DFT results

Ag1 Au1 In4 [P$\bar{6}$m2], 3/3 superlattice
functional: SOGGA
remark: doubtful: the k-mesh, or the interpolation on it, may be too coarse
density of states within about 0.4 eV of the Fermi level: 0.327 states/eV per atom

C1 Ga1 La1 Sc1 Y1 [Pmmm], 1/1 superlattice
functional: PET-OMAD-S (machine-learned potential)
shear modulus (Hill average): 48.64 GPa
Young's modulus (Hill average): 119.9 GPa
highest zone-centre vibration of the computed cell: 332.7 cm⁻¹
Poisson's ratio (Hill average): 0.232
longitudinal speed of sound in a polycrystal: 5.143 km/s
transverse speed of sound in a polycrystal: 3.038 km/s

MnCrB2 [I-4m2], 1 + 1 superlattice
functional: r2SCAN
magnetic moment: 0.49 μB per atom

YInN [P3m1], 2 + 2 superlattice
functional: PBEsol
computed band gap: 0.00 eV